1. Si2 Ta1 Zr2 [P4/mbm]: SevenNet-l3i5 (machine-learned potential) ΔH_f -0.81 eV per atom
2. Re4 Ta2 W1 [C2/m]: GGA-PBEsol cell volume per atom 15.5 A^3/atom
3. Ir1 Mg1 Ni1 Sc1 [F4̄3m], Au_Ir, on 1 of 8 sublattice sites: N12 average DOS within approximately ±0.4 eV of the Fermi level 0.483 states/eV per atom
4. Al1 Sn3 Sr2 Zn4 [P4̄m2], La_Sr, on 1 of 8 sublattice sites: SG4 (remark: doubtful: it includes the strain energy of another functional's geometry) energy of substitution -0.49 eV